Computed values

Calculations on the (11-20) surface of TaW2MoN4 [P-6m2] (4.3 Å film) with AM05 yield a vacuum work function of 3.71 eV.
With PBEsol, we obtain for a neutral Ga-on-Mg antisite (next to 4 Ga and 8 Mg) in Mg6GaSn [P4/mmm] (32-atom cell, from the pure elements) an E$_{f}$ of -0.17 eV.
With MACE-MPA-0 (machine-learned potential), we obtain for the (100) Br$_{2}$ORb$_{4}$ surface [No. 139] (8.1 Å film) a surface energy γ of 0.18 J/m².
With PET-OMat-S (machine-learned potential), we obtain for the (001) surface of Rh2WO6 [P42/mnm] (9.0 Å film) a surface energy γ of 1.42 J/m².
Calculations on a (100) slab of Ir2ErSi2 [I4/mmm] (4.0 Å thick) with PBEsol (remark: doubtful) yield an electronic DOS in a window of about ±0.2 eV centered on the Fermi energy of 1.831 states/eV per atom.
With r2SCAN, we obtain for the (001) NbNi$_{2}$Rh surface [No. 59] (9.2 Å film) a vacuum work function of 4.57 eV.
Calculations on IrCoCuSi [F-43m] with r2SCAN yield an electronic DOS in a window of about ±0.4 eV centered on the Fermi energy of 0.560 states/eV per atom.
Calculations on the (001) surface of VO [P4/nmm] (8.9 Å film) with mBEEF (remark: doubtful) yield a surface energy γ of 0.20 J/m².